DFT results

At the HSE06@PBE level, monoclinic GaAl2B2N5 (space group Cm) (+2% [001] uniaxial strain) shows a computed E_gap of 4.16 eV.
According to CHGNet 0.3.0 (machine-learned potential), InGaPSb (space group Pmm2) (+1% biaxial strain in the (001) plane) (remark: doubtful: it relaxed to a cell whose proportions differ from the given one's by over 8%) has a total energy per atom referenced to zero strain of 0.443 meV per atom and an average in-plane stress (tensile positive) of 0.274 GPa.